DFT results

## Ag₂PbHgTe₃S in Cm, (22-1)-oriented surface
r2SCAN+rVV10 results
surface energy: 0.35 J m⁻²